Calculated properties

Within LAK, the (001) facet of YInN₂ in I4₁/amd (film thickness 7.0 Å) is found to have an E_vac − E_CBM of 3.65 eV. The (010) facet of NaCdSb in Pnma (film thickness 11.8 Å) was studied in HSE, where its valence band maximum below the vacuum level equals 4.25 eV. Within MACE-MPA-0 (machine-learned potential), Vac_Si× in sinoite (disilicon dinitride oxide) (30-atom supercell, referenced to the pure elements) is found to have a ΔE_f of 12.09 eV. Within MS2, VTaNbC₃ in P3m1 is found to have a near-Fermi-level density of states (DOS, window half-width ≈ 0.4 eV) of 0.421 states/eV per atom. The (010) surface of Al2InGa3Sb6 in Cm (13.1 Å film) was studied in GGA-PBEsol, where its surface energy per unit area equals 0.59 J/m2. The (010) facet of Sc₂TiSiO₇ in Cm (film thickness 4.3 Å) was studied in GGA-PBEsol, where its surface energy per unit area equals 1.41 J/m2. Within HSE, the (112̄0) facet of Al₂NP in P3m1 (film thickness 8.7 Å) is found to have a calculated smallest valence-to-conduction band gap at the same k-point of 1.958 eV. Within r²SCAN+D3(BJ), Ta_W (site 1 of 2) in W₃MoS₈ in P6̄m2 (Ta doping level: 16.7%) (remark: doubtful) is found to have a total spin magnetic moment of the cell of 0.435 μB and a maximum local spin moment of 0.245 μB. The (100) facet of RuPd₂NiGe₂ in P4/nmm (film thickness 3.6 Å) was studied in GGA-PBE, where its vacuum work function equals 4.53 eV. Within PBE0@PBE, the (112̄0) facet of MgZnSe₂ in P3m1 (film thickness 8.3 Å) is found to have an E_vac − E_CBM of 3.12 eV. Within vdW-DF, Vac_W× (site 1 of 2) in Nb₃W₂C₂N₃ in P3m1 (40-atom supercell, referenced to the pure elements) (remark: doubtful: it includes the strain energy of another functional's geometry) is found to have a ΔE_f of 4.50 eV. In substituting for Si in GeSiO4 in P21/c (25% In) was studied in GGA-PBEsol, where its lattice parameter a equals 5.255 Å, its b equals 4.395 Å, its c-axis length equals 5.269 Å, its mean dopant-site bond length (CN = 6) equals 2.060 Å and its per-atom volume change ΔV/V_0 equals 7.551 %. Within MACE-MPA-0 (machine-learned potential), Vac_Hf× (site 1 of 2) in Hf₃ZrO₈ in Pmm2 (24-atom supercell, referenced to the pure elements) is found to have a ΔE_f of 15.86 eV. A 2D sheet of Mo₂S₃Se in P2/m (1L) was studied in HSE06@PBE (remark: doubtful), where its E_vac − E_CBM equals 3.42 eV. Within GGA-PBEsol, a 2D sheet of Sn₂GeSb₆Te₁₂ is found to have an E_vac − E_CBM of 4.17 eV. The (110) facet of Fe₂CoPd in P4/mmm (film thickness 3.9 Å) was studied in DFT-LDA (remark: doubtful: it includes the strain energy of another functional's geometry), where its surface energy per unit area equals 2.47 J/m2.